According to r2SCAN, Ti6GaSi (P-6m2) has a density of states within about 0.4 eV of the Fermi energy of 0.854 states/eV per atom.

According to HISS, an Y_Sn center in δ-AuSn (P63/mmc) (6.25% Y) has a density of states within about 0.4 eV of the Fermi energy of 0.273 states/eV per atom.

At the HSE06 level, an As_Sn center in tetragonal SnTe3 (P4/mmm) (1 in 8) shows a density of states within about 0.4 eV of the Fermi energy of 0.388 states/eV per atom.

According to OFR2, Pt substituting for Ir (next to 8 Ir and 4 Ni) in Ir3Ni4 (I4/mmm) (1 in 15) has a density of states within about 0.4 eV of the Fermi energy of 1.534 states/eV per atom.

According to r2SCAN, PdNi7 (P4/mmm) has a density of states within about 0.4 eV of the Fermi energy of 1.193 states/eV per atom, a spin polarization ratio near the Fermi energy of -74.30 %, a G_H of 97.11 GPa, a Hill-averaged Young's modulus of 252.7 GPa, a C11 of 359.1 GPa and a C12 of 110.0 GPa.

At the r2SCAN+rVV10 level, a v_F^0 center (next to 1 Cu and 1 Ni) in tetragonal Tl2CuNiF6 (P4/mmm) (30-atom cell) (remark: not the ground state) shows a density of states within about 0.4 eV of the Fermi energy of 0.119 states/eV per atom, a spin polarization ratio near the Fermi energy of -96.98 %, a total magnetic moment per cell of 8 Bohr magnetons and a max. atomic spin moment m_s of 1.755 Bohr magnetons.

According to PBEsol, CuAlTiS4 (Imma) has a density of states within about 0.4 eV of the Fermi energy of 0.210 states/eV per atom.

At the r2SCAN+SOC level, a Ge_Sn center (site 4 of 4) in triclinic SrMg2Sn4 (P-1) (1 in 16) shows a density of states within about 0.4 eV of the Fermi energy of 0.362 states/eV per atom.

At the r2SCAN level, a neutral Sr vacancy in SrRu2IrGa4 (R-3m) (32-atom cell) shows a density of states within about 0.4 eV of the Fermi energy of 0.524 states/eV per atom.

According to HSE06, orthorhombic Sr2Pd4CuGe3 (C222) has a density of states within about 0.4 eV of the Fermi energy of 0.421 states/eV per atom.

According to r2SCAN, a neutral Si-on-Te antisite (site 1 of 2) in Y4SiSbTe2 (P2/m) (32-atom cell) has a density of states within about 0.4 eV of the Fermi energy of 0.202 states/eV per atom.

According to PBEsol, Hf4Ir3Zn (I4/mmm) has a density of states within about 0.4 eV of the Fermi energy of 0.606 states/eV per atom.

According to r2SCAN, monoclinic Fe2PtPd (P2/m) has a density of states within about 0.4 eV of the Fermi energy of 0.617 states/eV per atom, a spin polarization ratio near the Fermi energy of -59.55 % and a max. atomic spin moment m_s of 3.290 Bohr magnetons.

At the r2SCAN+rVV10 level, an Au_Ni^0 center in cubic Ni4AuS8 (F-43m) (26-atom cell) shows a density of states within about 0.4 eV of the Fermi energy of 0.525 states/eV per atom.

At the SOGGA level, a Cl_F center in trigonal AgTeF6 (P-31c) (1 in 24) shows a density of states within about 0.4 eV of the Fermi energy of 0.202 states/eV per atom.

At the rev-vdW-DF2 level, WVS4 (P-6m2) shows a density of states within about 0.4 eV of the Fermi energy of 0.320 states/eV per atom, a spin polarization ratio near the Fermi energy of -17.07 % and a max. atomic spin moment m_s of 0.639 Bohr magnetons.

At the HSE06 level, a Mn_Ru center in tetragonal RuZnSn4 (I4/mcm) (1 in 4) (remark: doubtful: the k-mesh, or the interpolation on it, may be too coarse) shows a density of states within about 0.4 eV of the Fermi energy of 0.134 states/eV per atom.

According to HSEsol, a Ta_Ti center in tetragonal TiNb2Ga2 (P4/mbm) (1 in 6) has a density of states within about 0.4 eV of the Fermi energy of 0.504 states/eV per atom.

According to r2SCAN, a v_Cu^0 center in tetragonal PtPd6Cu (P4/mmm) (32-atom cell) has a density of states within about 0.4 eV of the Fermi energy of 1.445 states/eV per atom.

At the MS-PBEl level, a Cd_Au center in rhombohedral Nb2AuC (R-3m) (1 in 7) shows a density of states within about 0.4 eV of the Fermi energy of 0.517 states/eV per atom.

According to N12, a N_i^0 center in tetragonal Pt6AgSn (P4/mmm) (32-atom cell) has a density of states within about 0.4 eV of the Fermi energy of 0.727 states/eV per atom.

According to PBEsol, an Al_B center in hexagonal niobium diboride (12.5% Al) has a density of states within about 0.4 eV of the Fermi energy of 0.339 states/eV per atom.

According to MS-B86bl, tetragonal W2Ir9Ni (P4/mmm) has a density of states within about 0.4 eV of the Fermi energy of 0.722 states/eV per atom.

At the HSE06 level, a neutral Si-on-Fe antisite in Fe2Si3 (P-3m1) (30-atom cell) shows a density of states within about 0.4 eV of the Fermi energy of 0.284 states/eV per atom.